We ran r²SCAN+rVV10 on Pd_4 cluster on clean Si-Co-Si-trilayer-terminated CoSi₂(111) (remark: this method missed its lab check; reactions weren't searched for, so a lower one may exist) and found that its relative energy of the surface-bond-cleaving geometry versus the lowest-lying intact geometry is 0.03 eV.